Calculated properties

## Ru substituting for Al at the coincidence interface of RuAl(110) with Ta-terminated WC-type TaN(0001), one antisite atom per 1.51 nm², matched at 6:10 surface cells, rotated by 24.7°, TaN strained by 1.6% and -0.5%
DFT (r2SCAN) results
remark: this method missed its lab check; an idealized interface, with no sites tried inside the TaN; the host has moments that may be an artifact; may not be fully relaxed; the conductor would break within itself first
change in work of separation per antisite atom from the Rice–Wang model, antisite on the TaN fracture surface, negative for embrittlement: 1.55 eV
antisite-induced change in the work of separation per area, TaN fracture surface: 0.16 J/m2

## Mo substituting for Si at the coincidence interface of tetragonal MoSi2(110) with two sheets of graphene, one antisite atom per 0.71 nm², matched at 4:13 surface cells, rotated by 13.9°, graphene strained by 2.1% and 1.8%
rev-vdW-DF2 results
remark: the same calculation in r2SCAN missed its lab check; an idealized interface, with no sites tried inside the graphene
Rice-Wang change in the work of separation per antisite atom (negative if embrittling) (antisite atom on the graphene fracture surface): 6.71 eV

## Si substituting for W at the tetragonal WSi2(110)/Ta-terminated WC-type TaN(0001) coincidence interface, 1 antisite/0.71 nm², 4:9 surface-cell match, twist angle 0.2°, strain in TaN of 3.1% and 2.3%
DFT (PBEsol) results
remark: the same calculation in r2SCAN missed its lab check; an idealized interface, with no sites tried inside the TaN; the conductor would break within itself first
change in work of separation per antisite atom from the Rice–Wang model, antisite on the WSi2 fracture surface, negative for embrittlement: -0.76 eV

## Si replacing W at the (211) twin in C11b-structured WSi2, antisite areal density 1/0.85 nm⁻²
DFT (r2SCAN) results
remark: not checked against measurements
antisite-induced change in the ideal work of separation, per antisite atom, in the Rice-Wang model (negative if cohesion is weakened), antisite atom at the lowest-energy site on either fracture surface: -2.46 eV
change in the work of separation per unit area for an antisite atom at its lowest-energy site on either of the two fracture surfaces: -0.46 J/m2
surface segregation energy of an antisite defect in bulk WSi2, most stable site on either fracture surface, negative if bound: -5.03 eV

## Ni substituting for Si at the Σ11 (113)[1-10] symmetric tilt grain boundary in fluorite NiSi2, one antisite atom per 0.72 nm²
DFT (PBEsol) results
remark: not checked against measurements
antisite-induced change in the ideal work of separation, per antisite atom, in the Rice-Wang model (negative if cohesion is weakened), antisite atom at the lowest-energy site on either fracture surface: 0.49 eV

## Si substituting for Mo at the tetragonal MoSi2(110)/N-terminated WC-type TaN(0001) coincidence interface, 1 antisite/0.71 nm², 4:9 surface-cell match, twist angle 0.1°, strain in TaN of 2.8% and 2.5%
DFT (r2SCAN) results
remark: this method missed its lab check; an idealized interface, with no sites tried inside the TaN; the host has moments that may be an artifact; the fracture surfaces are metastable
change in work of separation per antisite atom from the Rice–Wang model, antisite on the MoSi2 fracture surface, negative for embrittlement: -1.62 eV
antisite-induced change in the work of separation per area, MoSi2 fracture surface: -0.37 J/m2

## Ti substituting for Si at the metastable form of the coincidence interface of C54 TiSi2(001) with N-terminated wurtzite AlN(000-1), one antisite atom in 0.79 nm², cells matched 4:9 at the surfaces, in-plane twist 0.1°, AlN strains 2.5% and 1.9%, abc setting ordered shortest to longest
DFT (PBEsol) results
remark: the same calculation in r2SCAN missed its lab check; an idealized interface, with no sites tried inside the AlN; the clean interface may be only metastable; the fracture surfaces are metastable; the conductor would break within itself first; includes a transfer of charge that parted faces wouldn't have
change in work of separation per antisite atom from the Rice–Wang model, antisite on the AlN fracture surface, negative for embrittlement: -4.18 eV

## nickel substituted for aluminum at the coincidence interface of NiAl(110) and oxygen-terminated alpha-quartz SiO2(0001), 1 antisite/1.74 nm², 15:8 surface-cell match, twist angle 30°, strain in SiO2 of 2.9% and 0.8%
DFT (r2SCAN) results
remark: this method missed its lab check; an idealized interface, with no sites tried inside the SiO2; the partner has distorted; the conductor would break within itself first; the fracture surfaces are metastable; the bare oxygen-rich face may have a lower form
change in work of separation per antisite atom from the Rice–Wang model, antisite on the NiAl fracture surface, negative for embrittlement: -0.43 eV
antisite-induced change in the work of separation per area, NiAl fracture surface: -0.04 J/m2

## Si substituting for W at the coincidence interface of tetragonal WSi2(110) with Si-terminated 3C-SiC(111), 1 antisite/0.71 nm², 4:9 surface-cell match, twist angle 0.2°, strain in SiC of -1.7% and -2.5%
DFT (PBEsol) results
remark: the same calculation in r2SCAN missed its lab check; an idealized interface, with no sites tried inside the SiC
change in work of separation per antisite atom from the Rice–Wang model, antisite on the WSi2 fracture surface, negative for embrittlement: -1.75 eV

## Al_Cu at the (112)[1-10] symmetric tilt grain boundary in θ-CuAl2, antisite areal density 1/0.83 nm⁻²
DFT (PBEsol) results
remark: not checked against measurements; the fracture surfaces are metastable
change in interfacial cohesion per antisite atom from the Rice-Wang thermodynamic model (negative = embrittling), antisite atom staying in the site where the cleavage finds it: -0.30 eV

## Al in place of Ni at the NiAl(110) / TaN(0001) (WC-type, Ta-terminated) coincidence interface, 1 antisite/1.51 nm², 13:20 surface-cell match, twist angle 16.1°, strain in TaN of 1.5% and -0.6%
DFT (PBEsol) results
remark: the same calculation in r2SCAN missed its lab check; an idealized interface, with no sites tried inside the TaN; the conductor would break within itself first
change in work of separation per antisite atom from the Rice–Wang model, antisite on the TaN fracture surface, negative for embrittlement: 0.10 eV

## Ni substituting for Al at the Σ7 (321)[-111] symmetric tilt grain boundary in CsCl-type NiAl, one antisite atom per 0.92 nm²
DFT (PBEsol) results
remark: not checked against measurements
antisite-induced change in the ideal work of separation, per antisite atom, in the Rice-Wang model (negative if cohesion is weakened), antisite atom at the lowest-energy site on either fracture surface: 0.56 eV

## Si substituting for Ni at the (110) twin boundary in MnP-type NiSi, one antisite atom per 0.68 nm²
DFT (r2SCAN) results
remark: not checked against measurements; the fracture surfaces are metastable
antisite-induced change in the ideal work of separation, per antisite atom, in the Rice-Wang model (negative if cohesion is weakened), antisite atom at the lowest-energy site on either fracture surface: -1.85 eV
change in the work of separation per unit area for an antisite atom at its lowest-energy site on either of the two fracture surfaces: -0.44 J/m2
surface segregation energy of an antisite defect in bulk NiSi, most stable site on either fracture surface, negative if bound: -2.29 eV

## Sc-site Al at the commensurate Al3Sc(111)/TiN(111) heterointerface, Ti-terminated on the TiN side, 1 antisite/0.87 nm², 1:4 surface-cell match, twist angle 0°, strain in TiN of -3.4% and -3.4%
DFT (r2SCAN) results
remark: this method missed its lab check; an idealized interface, with no sites tried inside the TiN; the conductor would break within itself first
change in work of separation per antisite atom from the Rice–Wang model, antisite on the Al3Sc fracture surface, negative for embrittlement: 0.71 eV
antisite-induced change in the work of separation per area, Al3Sc fracture surface: 0.13 J/m2

## Al substituting for Sc at the coincidence interface of Al3Sc(111) with Ru(0001), one antisite atom per 0.87 nm², matched at 3:13 surface cells, rotated by 16.1°, Ru strained by 2.7% and 2.7%
DFT (PBEsol) results
remark: the same calculation in r2SCAN missed its lab check; an idealized interface, with no sites tried inside the Ru; the conductor would break within itself first
ΔW_sep (Rice–Wang) per antisite atom, antisite left on the Ru fracture surface, <0 embrittling: 0.73 eV

## Si substituting for Co at the coincidence interface of Si-terminated CoSi2(111) with two sheets of graphene, area per antisite: 1.10 nm², matched surface cells: 3:7, rotation: 10.9°, graphene strain: 0.1% and 0.1%
r²SCAN+rVV10 results
remark: the same calculation in r2SCAN missed its lab check; an idealized interface, with no sites tried inside the graphene
change in work of separation per antisite atom from the Rice–Wang model, antisite on the CoSi2 fracture surface, negative for embrittlement: -0.01 eV
antisite-induced change in the work of separation per area, CoSi2 fracture surface: 0.00 J/m2

## C1 (CaF2-type) CoSi2 with Si substituted on Co sites at the Σ11 (113)[1-10] symmetric tilt grain boundary, antisite areal density 1/0.94 nm⁻²
DFT (r2SCAN) results
remark: not checked against measurements; the host has moments that may be an artifact; the fracture surfaces are metastable
antisite-induced change in the ideal work of separation, per antisite atom, in the Rice-Wang model (negative if cohesion is weakened), antisite atom at the lowest-energy site on either fracture surface: -1.97 eV
change in the work of separation per unit area for an antisite atom at its lowest-energy site on either of the two fracture surfaces: -0.34 J/m2
surface segregation energy of an antisite defect in bulk CoSi2, most stable site on either fracture surface, negative if bound: -1.85 eV

## Ru substituting for Al at the Σ7 (321)[-111] symmetric tilt grain boundary in CsCl-type RuAl, one antisite atom per 1.00 nm²
DFT (r2SCAN) results
remark: not checked against measurements; the host has moments that may be an artifact
antisite-induced change in the ideal work of separation, per antisite atom, in the Rice-Wang model (negative if cohesion is weakened), antisite atom at the lowest-energy site on either fracture surface: 0.17 eV
change in the work of separation per unit area for an antisite atom at its lowest-energy site on either of the two fracture surfaces: 0.03 J/m2
surface segregation energy of an antisite defect in bulk RuAl, most stable site on either fracture surface, negative if bound: -0.13 eV

## Si substituting for Ti at the (101) twin boundary in C54 TiSi2, one antisite atom per 0.80 nm², with a the shortest axis and c the longest
DFT (r2SCAN) results
remark: not checked against measurements; the host has moments that may be an artifact
antisite-induced change in the ideal work of separation, per antisite atom, in the Rice-Wang model (negative if cohesion is weakened), antisite atom at the lowest-energy site on either fracture surface: -2.75 eV
change in the work of separation per unit area for an antisite atom at its lowest-energy site on either of the two fracture surfaces: -0.55 J/m2
surface segregation energy of an antisite defect in bulk TiSi2, most stable site on either fracture surface, negative if bound: -3.29 eV

## Co substituting for Si at the coincidence interface of B20 CoSi(001) with bcc Ta(110), one antisite atom per 1.15 nm², matched at 6:15 surface cells, rotated by 1°, Ta strained by 2.7% and -3.2%
RPBE results
remark: the same calculation in r2SCAN missed its lab check; an idealized interface, with no sites tried inside the Ta; a lower structure may exist; the interface was relaxed in a higher electronic state; the host has moments that may be an artifact; the conductor would break within itself first
change in work of separation per antisite atom from the Rice–Wang model, antisite on the CoSi fracture surface, negative for embrittlement: 0.65 eV

## Ru in place of an interfacial Al atom in the RuAl(110)/Ti(0001) coincidence cell, a single antisite atom per 1.26 nm², 10:18 in-plane cell ratio, misoriented by 5.3°, Ti strained -2.2%/-4.2%
DFT (PBEsol) results
remark: the same calculation in r2SCAN missed its lab check; an idealized interface, with no sites tried inside the Ti; a lower structure may exist; a lower, rearranged form isn't counted; the conductor would break within itself first
ΔW_sep (Rice–Wang) per antisite atom, antisite left on the Ti fracture surface, <0 embrittling: 1.74 eV

## Al_Rh at the Σ3 (111)[1-10] STGB in CsCl-type RhAl, antisite areal density 1/0.61 nm⁻²
DFT (PBEsol) results
remark: not checked against measurements; the fracture surfaces are metastable
antisite-induced change in the ideal work of separation, per antisite atom, in the Rice-Wang model (negative if cohesion is weakened), antisite atom at the lowest-energy site on either fracture surface: -0.82 eV

## Si substituting for Ni at the coincidence interface of Si-terminated NiSi2(111) with Ta-terminated WC-type TaN(0001), 1 antisite/0.88 nm², 7:12 surface-cell match, twist angle 10.9°, strain in TaN of -1% and -1%
DFT (r2SCAN) results
remark: this method missed its lab check; an idealized interface, with no sites tried inside the TaN; the host has moments that may be an artifact; the conductor would break within itself first
change in work of separation per antisite atom from the Rice–Wang model, antisite on the NiSi2 fracture surface, negative for embrittlement: 0.04 eV
antisite-induced change in the work of separation per area, NiSi2 fracture surface: 0.01 J/m2

## Al substituting for Sc at the coincidence interface of Al3Sc(111) with Si-terminated 3C-SiC(111), 1 antisite/1.16 nm², 4:13 surface-cell match, twist angle 13.9°, strain in SiC of 4.1% and 4.1%
DFT (r2SCAN) results
remark: this method missed its lab check; an idealized interface, with no sites tried inside the SiC; the conductor would break within itself first; includes a transfer of charge that parted faces wouldn't have
change in work of separation per antisite atom from the Rice–Wang model, antisite on the SiC fracture surface, negative for embrittlement: -0.02 eV
antisite-induced change in the work of separation per area, SiC fracture surface: 0.00 J/m2

## Si substituting for Ti at the coincidence interface of C54 TiSi2(001) with Ru(0001), one antisite atom per 0.79 nm², matched at 1:3 surface cells, rotated by 29.9°, Ru strained by 2% and 1.4%, with a the shortest axis and c the longest
DFT (r2SCAN) results
remark: this method missed its lab check; an idealized interface, with no sites tried inside the Ru; the conductor would break within itself first
ΔW_sep (Rice–Wang) per antisite atom, antisite left on the Ru fracture surface, <0 embrittling: -1.71 eV
change in the work of separation per area (antisite atom on the Ru fracture surface): -0.35 J/m²

## Si replacing Co at the coincidence heterointerface of CoSi(001) in the B20 structure and the Ti-terminated (111) face of TiN, 1 antisite/1.15 nm², 6:15 surface-cell match, twist angle 0°, strain in TiN of 1.5% and -2.4%
DFT (PBEsol) results
remark: the same calculation in r2SCAN missed its lab check; an idealized interface, with no sites tried inside the TiN; the interface was relaxed in a higher electronic state; the conductor would break within itself first
change in work of separation per antisite atom from the Rice–Wang model, antisite on the CoSi fracture surface, negative for embrittlement: -0.60 eV

## Si substituting for Ni at the coincidence interface of Si-terminated NiSi2(111) with Si-terminated 3C-SiC(111), one antisite atom per 1.13 nm², matched at 9:13 surface cells, rotated by 13.9°, SiC strained by 2.9% and 2.9%
DFT (r2SCAN) results
remark: this method missed its lab check; an idealized interface, with no sites tried inside the SiC; the conductor would break within itself first; includes a transfer of charge that parted faces wouldn't have
change in work of separation per antisite atom from the Rice–Wang model, antisite on the SiC fracture surface, negative for embrittlement: -1.17 eV
antisite-induced change in the work of separation per area, SiC fracture surface: -0.17 J/m2

## Al substituting for Cu at the coincidence interface of Al-terminated θ-CuAl2(001) with Ti(0001), one antisite atom per 1.08 nm², matched at 3:15 surface cells, rotated by 15°, Ti strained by 0.1% and -3.6%
DFT (r2SCAN) results
remark: this method missed its lab check; an idealized interface, with no sites tried inside the Ti; the partner has distorted; the host has moments that may be an artifact; the interface was relaxed in a higher electronic state; the conductor would break within itself first
ΔW_sep (Rice–Wang) per antisite atom, antisite left on the Ti fracture surface, <0 embrittling: 0.32 eV
change in the work of separation per area (antisite atom on the Ti fracture surface): 0.05 J/m²

## Si substituting for Mo at the (114)[1-10] symmetric tilt grain boundary in C11b MoSi2, one antisite atom per 0.81 nm²
DFT (PBEsol) results
remark: not checked against measurements; the fracture surfaces are metastable
change in interfacial cohesion per antisite atom from the Rice-Wang thermodynamic model (negative = embrittling), antisite atom staying in the site where the cleavage finds it: -3.42 eV

## Al substituting for Ni at the coincidence interface of NiAl(110) with Si-terminated 3C-SiC(111), one antisite atom per 1.16 nm², matched at 10:14 surface cells, rotated by 10.9°, SiC strained by 1.4% and -0.6%
RPBE results
remark: the same calculation in r2SCAN missed its lab check; an idealized interface, with no sites tried inside the SiC; a lower, rearranged form isn't counted; a lower, rearranged form on a fracture surface isn't counted
change in work of separation per antisite atom from the Rice–Wang model, antisite on the NiAl fracture surface, negative for embrittlement: -0.43 eV

## Mo substituting for Si at the coincidence interface of tetragonal MoSi2(110) with Ru(0001), one antisite atom per 1.24 nm², matched at 7:19 surface cells, rotated by 4.2°, Ru strained by 1.6% and 1.3%
RPBE results
remark: the same calculation in r2SCAN missed its lab check; an idealized interface, with no sites tried inside the Ru; the conductor would break within itself first
ΔW_sep (Rice–Wang) per antisite atom, antisite left on the Ru fracture surface, <0 embrittling: 1.30 eV

## Ti substituting for Si at the coincidence interface of C54 TiSi2(001) with Ti-terminated TiN(111), one antisite atom in 1.38 nm², cells matched 7:19 at the surfaces, in-plane twist 4.2°, TiN strains -3.1% and -3.6%, abc setting ordered shortest to longest
DFT (r2SCAN) results
remark: this method missed its lab check; an idealized interface, with no sites tried inside the TiN; a lower, rearranged form isn't counted; may not be fully relaxed; the host has moments that may be an artifact; the interface was relaxed in a higher electronic state; the conductor would break within itself first
change in work of separation per antisite atom from the Rice–Wang model, antisite on the TiSi2 fracture surface, negative for embrittlement: -0.86 eV
antisite-induced change in the work of separation per area, TiSi2 fracture surface: -0.10 J/m2